First-principles data

With DD-RSH-CAM with spin-orbit coupling, we obtain for RbVCl6 (space group C2/c) a calculated DD-RSH-CAM E_g(min. direct) − E_g(fundamental) of 0.00 eV.
Calculations on a (001) slab of MgPdO₃ (space group P2₁/c, #14) with r²SCAN+rVV10 yield a surface energy σ of 1.68 J/m2.